Calculated properties

Task: estimate the r²SCAN+rVV10 result for Fe(100) (Im-3m) grown on BiOCl(001) (P4/nmm).
Answer: shortest interfacial contact distance 2.68 angstrom and interface dipole potential step ΔV -0.469 eV

Task: estimate the r²SCAN+rVV10 result for Ag2F(01-11) (P-3m1) grown on SnO2(100) (P4_2/mnm).
Answer: shortest interfacial contact distance 2.02 angstrom and interface dipole potential step ΔV -1.40 eV

Q: What does r²SCAN+rVV10 give for AuSn(0001) (P6_3/mmc) grown on BN(0001) (P6_3/mmc)?
A: The shortest interfacial contact distance is 3.05 angstrom and the interface dipole potential step ΔV is 0.797 eV.

Task: estimate the r²SCAN+rVV10 result for ThSe(100) (Fm-3m) grown on Cs2O(0001) (R-3m).
Answer: shortest interfacial contact distance 3.68 angstrom and interface dipole potential step ΔV 1.07 eV

Q: What does r²SCAN+rVV10 give for Fm-3m TaC(100) on F-43m ZnS(110)?
A: The shortest interfacial contact distance is 2.26 angstrom and the interface dipole potential step ΔV is -1.08 eV.

Task: estimate the r²SCAN+rVV10 result for MoP(10-10) (P-6m2) grown on SnO2(100) (P4_2/mnm).
Answer: shortest interfacial contact distance 1.59 angstrom and interface dipole potential step ΔV -1.00 eV

Q: What does r²SCAN+rVV10 give for P63/mmc Be(0001) on F-43m BeS(110)?
A: The shortest interfacial contact distance is 2.14 angstrom and the interface dipole potential step ΔV is 0.958 eV.

Task: estimate the r²SCAN+rVV10 result for MoTe2(001) (P2_1/m) grown on Na2Te(110) (Fm-3m).
Answer: shortest interfacial contact distance 3.38 angstrom and interface dipole potential step ΔV 0.336 eV

Q: What does r²SCAN+rVV10 give for IrO2(110) (P4_2/mnm) grown on BeS(110) (F-43m)?
A: The shortest interfacial contact distance is 1.53 angstrom and the interface dipole potential step ΔV is 1.10 eV.

Q: What does r²SCAN+rVV10 give for Pt(100) (Fm-3m) grown on Ge(100) (Fd-3m)?
A: The shortest interfacial contact distance is 2.49 angstrom and the interface dipole potential step ΔV is 1.22 eV.

Task: estimate the r²SCAN+rVV10 result for Fm-3m CoSi2(111) on Fm-3m NaCl(100).
Answer: shortest interfacial contact distance 3.03 angstrom and interface dipole potential step ΔV 0.503 eV

Q: What does r²SCAN+rVV10 give for WSi2(110) (I4/mmm) grown on Si3Ge(110) (P-4m2) [diamond structure (100)]?
A: The shortest interfacial contact distance is 2.42 angstrom and the interface dipole potential step ΔV is -0.270 eV.

Q: What does r²SCAN+rVV10 give for Mo3B2(100) (P4/mbm) grown on Li2Te(110) (Fm-3m)?
A: The shortest interfacial contact distance is 2.22 angstrom and the interface dipole potential step ΔV is 1.03 eV.

Task: estimate the r²SCAN+rVV10 result for Ta2C(10-10) (P-3m1) grown on C(111) (Fd-3m), fit 4.
Answer: shortest interfacial contact distance 2.10 angstrom

Q: What does r²SCAN+rVV10 give for TaN(10-11) (P-62m) grown on GaN(11-20) (P6_3mc)?
A: The shortest interfacial contact distance is 1.94 angstrom and the interface dipole potential step ΔV is -0.196 eV.

Task: estimate the r²SCAN+rVV10 result for Pd(110) (Fm-3m) grown on TiS3(001) (P2_1/m).
Answer: shortest interfacial contact distance 2.29 angstrom and interface dipole potential step ΔV -0.318 eV